Simulation summary

CsMgScSe2S (space group P2/m), (100) surface; band alignment in G0W0 (on r2SCAN's bands) (remark: about 1.9 eV more on a face of like energy); E_vac − E_VBM (G0W0, lowest-energy surface) 4.11 eV; E_vac − E_CBM (G_0W_0) 1.40 eV
NaB₃O₅ (space group Pna2₁), (110) face; band alignment in G0W0 (on r2SCAN's bands) (remark: about 0.5 eV less on a face of like energy; a learned potential puts a cut that couldn't be used 0.20 J/m² lower); E_vac − E_VBM (G0W0, lowest-energy surface) 9.77 eV; E_vac − E_CBM (G_0W_0) 0.01 eV
MgB₁₂ (space group Fm3̄m), (110) face; band alignment in G0W0 (on r2SCAN's bands) (remark: the crystal distorts in a learned potential); E_vac − E_VBM (G0W0, lowest-energy surface) 5.79 eV; E_vac − E_CBM (G_0W_0) 4.69 eV
HgOS (space group Ama2), (011) face; band alignment in G0W0 (on r2SCAN's bands); E_vac − E_VBM (G0W0, lowest-energy surface) 7.87 eV; E_vac − E_CBM (G_0W_0) 4.50 eV
Na₂BeI₄ (space group I4̄2m), (101) face; band alignment in G0W0 (on r2SCAN's bands); E_vac − E_VBM (G0W0, lowest-energy surface) 8.50 eV; depth of the G0W0 conduction band minimum below the vacuum level at the most stable surface 2.01 eV
ordered GeSe₁.₅S₀.₅ (space group I2₁2₁2₁), (101) face; band alignment in G0W0 (on r2SCAN's bands); E_vac − E_VBM (G0W0, lowest-energy surface) 6.59 eV; E_vac − E_CBM (G_0W_0) 4.30 eV
Li₂ZnO₂ (space group P6₃/mmc), (0001) face; band alignment in G0W0 (on r2SCAN's bands) (remark: from the mean of two faces 2.1 eV apart; the crystal distorts in a learned potential); E_vac − E_VBM (G0W0, lowest-energy surface) 6.36 eV; depth of the G0W0 conduction band minimum below the vacuum level at the most stable surface 2.36 eV
Rb₂CaSnO₄ (space group Pnnm), (100) face; band alignment in G0W0 (on r2SCAN's bands); E_vac − E_VBM (G0W0, lowest-energy surface) 2.72 eV; E_vac − E_CBM (G_0W_0) -1.97 eV
CsLiO (space group P2₁/c), (100) face; band alignment in G0W0 (on r2SCAN's bands); E_vac − E_VBM (G0W0, lowest-energy surface) 3.29 eV; E_vac − E_CBM (G_0W_0) -1.25 eV
La₂O₂(CO₃) (space group C2/c), (312̄) face; band alignment in G0W0 (on r2SCAN's bands); E_vac − E_VBM (G0W0, lowest-energy surface) 6.78 eV; depth of the G0W0 conduction band minimum below the vacuum level at the most stable surface 0.29 eV
Y2O2(CO3) (space group C2/c), (001) surface; band alignment in G0W0 (on r2SCAN's bands); E_vac − E_VBM (G0W0, lowest-energy surface) 7.94 eV; depth of the G0W0 conduction band minimum below the vacuum level at the most stable surface 0.88 eV
ordered MoSe₀.₅S₁.₅ (space group P3m1), (0001) face; band alignment in G0W0 (on r2SCAN's bands) (remark: from the mean of two unlike faces; about 0.4 eV less on a face of like energy); E_vac − E_VBM (G0W0, lowest-energy surface) 5.97 eV; E_vac − E_CBM (G_0W_0) 4.81 eV